DFT results

According to PBE0-D3(BJ)//ωB97X-D3(BJ), the gas-phase dissociative ionization e⁻ + TaF3(OH) → TaF3 + OH⁺ + 2 e⁻ (remark: not checked against measurements) has a thermochemical threshold energy at 0 K of 17.70 eV. At the PBE0-D3(BJ)//ωB97X-D3(BJ) level, dissociative ionization of gaseous MnH(CO)3 into Mn(CO)3 + H⁺ + 2 e⁻ by electron impact (remark: not checked against measurements; a ground state's spin is unsure) shows a thermochemical threshold energy at 0 K of 16.03 eV. At the B2GP-PLYP-D3(BJ)//ωB97X-D3(BJ) level, the gas-phase ion-pair formation e⁻ + RuCpCl(CO)2 → RuCpCl(CO)⁻ + CO⁺ + e⁻ (remark: not checked against measurements) shows a thermochemical threshold energy at 0 K of 13.94 eV. At the CCSD(T)//ωB97X-D3(BJ) level, the gas-phase ion-pair formation e⁻ + Si(SiMe3)F2 → Si(SiMe3)F⁺ + F⁻ + e⁻ (remark: not checked against measurements) shows a thermochemical threshold energy at 0 K of 9.61 eV. At the ωB97M-V//ωB97X-D3(BJ) level, electron-impact dissociative attachment of SiFCl3 gas forming SiCl3 and F⁻ (remark: not checked against measurements) shows a thermochemical threshold energy at 0 K of 3.30 eV. According to CCSD(T)//ωB97X-D3(BJ), electron-impact cracking of Ir(O)H gas to IrO⁺ + H + 2e⁻ (remark: not checked against measurements; some of this molecule's thresholds have a large triples correction) has a thermochemical threshold energy at 0 K of 12.40 eV. According to PBE0-D3(BJ)//ωB97X-D3(BJ), the gas-phase dissociative electron attachment e⁻ + BMe2Et → BMe2⁻ + C2H5 (remark: not checked against measurements) has a thermochemical threshold energy at 0 K of 4.21 eV. According to CCSD(T)//ωB97X-D3(BJ), the gas-phase dissociative electron attachment e⁻ + HfEt(NMe2) → HfEt⁻ + NMe2 (remark: not checked against measurements; the spin-orbit correction may lower a closed shell slightly too much) has a thermochemical threshold energy at 0 K of 4.02 eV. According to B2GP-PLYP-D3(BJ)//ωB97X-D3(BJ), electron-impact cracking of InCl(NH2) gas to In(NH2)⁺ + Cl + 2e⁻ (remark: not checked against measurements) has a thermochemical threshold energy at 0 K of 10.04 eV. At the CCSD(T)//ωB97X-D3(BJ) level, electron-induced dipolar dissociation (DD) of an isolated Fe(O2CH) molecule into Fe⁺ and [O2CH]⁻ (remark: not checked against measurements; a ground state's spin is unsure) shows a thermochemical threshold energy at 0 K of 8.24 eV. At the B2GP-PLYP-D3(BJ)//ωB97X-D3(BJ) level, the gas-phase dissociative ionization e⁻ + BMe2 → BMe⁺ + CH3 + 2 e⁻ (remark: not checked against measurements) shows a thermochemical threshold energy at 0 K of 11.84 eV. At the r²SCAN-D4//ωB97X-D3(BJ) level, the gas-phase dissociative ionization e⁻ + InH2(SMe) → InH2 + SMe⁺ + 2 e⁻ (remark: not checked against measurements) shows a thermochemical threshold energy at 0 K of 12.07 eV. According to r²SCAN-D4//ωB97X-D3(BJ), the gas-phase ion-pair dissociation e⁻ + WO2Cl → WO2⁺ + Cl⁻ + e⁻ (remark: not checked against measurements) has a thermochemical threshold energy at 0 K of 10.10 eV. At the CCSD(T)//ωB97X-D3(BJ) level, the capture of a free electron by vapor-phase CH2OH with dissociation to CH2⁻ + OH (parent molecule: hydroxymethyl radical) (remark: not checked against measurements) shows a thermochemical threshold energy at 0 K of 3.85 eV. According to B2GP-PLYP-D3(BJ)//ωB97X-D3(BJ), the gas-phase ion-pair formation e⁻ + Nb(NtBu)Cl2 → NbCl2⁻ + NtBu⁺ (rearranged) + e⁻ (remark: not checked against measurements; a ground state's spin is unsure) has a thermochemical threshold energy at 0 K of 10.44 eV. According to ωB97M-V//ωB97X-D3(BJ), the gas-phase dissociative electron attachment e⁻ + PbCl → Pb + Cl⁻ (remark: not checked against measurements; an atom's spin-orbit lowering may be too small) has a thermochemical threshold energy at 0 K of -0.29 eV.